- rhombohedral perovskite LaAlO3, Mg_Al–H_i center, charge -2, C1 symmetry, local vibrational mode: the 3rd highest of 3: DFT-r2SCAN (remark: may depend on the cell's size and k-points) harmonic wavenumber 1114 cm-1, harmonic wavenumber (D in place of the defect's H) 824 cm-1
- diamond (C), B_C–Mg_C center, charge 0, spin 1/2, about Cs symmetry, nucleus: C with 4 C at 1.53 to 1.55 Å, 2.34 Å from the atom with the most spin, mean of 2 alike: DFT-HSE06 isotropic ¹³C hyperfine coupling a 28.0 MHz, axial ¹³C hyperfine coupling b (A∥ = a + 2b) 5.28 MHz, net spin on the atom (in its Voronoi cell) 0.039 electrons, net s spin on the atom (in its PAW sphere) 0.005 electrons, net p spin on the atom (in its PAW sphere) 0.025 electrons
- PtI2 adsorbate on Pt(111): r2SCAN+rVV10//rev-vdW-DF2 (remark: the same calculation in rev-vdW-DF2 missed its lab check) adsorption energy (negative if bound) -4.96 eV, formation energy (against Pt(s), HI(g) and H2(g)) -3.08 eV
- fluorinated m-HfO2(-111) with 18.3 F/nm², ligand transfer F* + Al(CH3)3 → CH3* + AlF(CH3)2, which hands CH3 to a top Hf atom (originally bonded to 5 F and 3 O; already with 1 CH3 in place of as many F), surface area of 1.31 nm² per cell: r2SCAN+rVV10 (remark: the starting surface has a lower form; the surface is metastable, as it has a lower form) Bader charge of the reacting F atom at the transition state -0.83 e, Bader charge of the reacting Al atom at the transition state 2.40 e, Bader charge of the reacting C atom at the transition state -0.75 e